{"formula": "tetragonal aluminum phosphate", "sg": "I-4, tetragonal", "xc": "MACE-MPA-0 (machine-learned potential)", "shear modulus (VRH average) [GPa]": 23.58, "Young's modulus (Voigt–Reuss–Hill average) [GPa]": 52.63, "elastic stiffness constant C11 [GPa]": 74.71, "elastic stiffness constant C12 [GPa]": -27.56, "elastic stiffness constant C13 [GPa]": 14.13, "elastic stiffness constant C33 [GPa]": 62.33, "observed": "AlPO4 (α-quartz type, P3121): shear modulus = 33.02 GPa (298 K, Hill average from single-crystal constants, ultrasonic pulse)"}
{"formula": "cubic CaTiZnGa", "sg": "F-43m, cubic", "case": "on the lattice of CaScZnGa", "xc": "r2SCAN", "N(E) within ~0.2 eV of E_F [states/eV per atom]": 0.698, "average v_F [10⁵ m/s]": 2.683, "spin polarization around the Fermi energy [%]": 58.72, "max. atomic spin moment m_s [μ_B]": 1.239, "free-carrier plasma energy averaged over all directions [eV]": 3.202, "orientationally averaged ρλ figure of merit [10⁻¹⁶ Ω m²]": 28.11}
{"formula": "tetragonal Hf₅Pt₃", "sg": "P-4m2, tetragonal", "case": "+3% uniaxial strain along [001], other dimensions held", "xc": "PBEsol", "N(E) within ~0.2 eV of E_F [states/eV per atom]": 0.731, "strain energy per atom [meV per atom]": 17.09, "axial stress under uniaxial loading (tensile positive) [GPa]": 9.371}
{"formula": "Cs2NaAsBr2Cl4", "sg": "I4/mmm", "xc": "MACE-MPA-0 (machine-learned potential)", "remark": "doubtful: the cell and its end members may not have kept one structure", "E_mix (ref. Cs₂NaAsBr₆ and Cs₂NaAsCl₆, both Fm-3m) [meV per atom]": 4.563}
{"formula": "tetragonal CsMg₄PAs₂", "sg": "P4/mmm, tetragonal", "case": "at 3 GPa", "xc": "vdW-DF-cx", "volume per atom [Å3/atom]": 24.1}
{"formula": "tetragonal NbNi", "sg": "P4/mmm, tetragonal", "case": "on the lattice of VNi", "xc": "HISS", "calculated energy gap [eV]": 0.00}
{"formula": "trigonal NiPTe", "sg": "P3m1, trigonal", "xc": "rVV10", "N(E) within ~0.2 eV of E_F [states/eV per atom]": 0.459, "average v_F [10⁵ m/s]": 6.603}
{"formula": "Cu2HgPbS4", "sg": "I-42m", "case": "at 3 GPa", "xc": "HSE06", "minimum optical phonon frequency ω_min at the Γ point (imaginary modes negative) [cm^-1]": 43.00}
{"formula": "Pb4MgS5", "sg": "R-3m", "xc": "r2SCAN", "volume per atom [Å3/atom]": 24.8}
{"formula": "WRu4Al3", "sg": "I4/mmm", "xc": "LDA", "N(E) within ~0.2 eV of E_F [states/eV per atom]": 0.338}
{"formula": "Ag2InAlO4", "sg": "P-3m1", "xc": "MACE-MPA-0+D3(BJ) (machine-learned potential)", "remark": "without LO-TO splitting", "highest phonon wavenumber at q = 0 (without LO–TO splitting) [cm^-1]": 638}
{"formula": "tetragonal SrYGa₄", "sg": "I-4m2, tetragonal", "xc": "HSE06", "minimum optical phonon frequency ω_min at the Γ point (imaginary modes negative) [cm^-1]": 60.41}
{"formula": "orthorhombic Ga₂AlP₂As", "sg": "Imm2, orthorhombic", "case": "+1% biaxial strain in the (010) plane", "xc": "rSCAN", "calculated energy gap [eV]": 1.82}
{"formula": "In4SbAs3", "sg": "Pm-3m", "xc": "LDA", "compression modulus [GPa]": 71}
{"formula": "B11 TiAu", "sg": "P4/nmm", "xc": "PET-OMAD-S (machine-learned potential)", "ΔH_f [eV/atom]": -0.48}
{"formula": "rhombohedral Sc₃InYN₅", "sg": "R3m, rhombohedral", "xc": "PBEsol", "ΔH_f [eV/atom]": -1.53}